{"formula": "TiSi2C3", "sg": "Imm2", "xc": "SCAN+rVV10", "E_f [eV/atom]": -0.21}
{"formula": "LiAgTe", "sg": "Cmme, no. 67", "xc": "PET-OMat-S+D3(BJ) (machine-learned potential)", "remark": "doubtful: it relaxed to a cell whose proportions differ from the given one's by over 8%", "E_f [eV/atom]": -0.43}